PET-OMat-S (machine-learned potential) run on MnLiCs2H6 (#164) finished: bulk modulus = 17 GPa